Computed values

HISS predicts that F on O's site in amorphous InGaZnO4 (at an O site originally bonded to In at 2.05 Å, In at 2.06 Å, In at 2.12 Å) (remark: a learned potential made the glass; not checked against measurements; one site in one model; includes a lasting rearrangement of the glass) has a transition level ε(+/-) measured down from the CBM of -0.93 eV.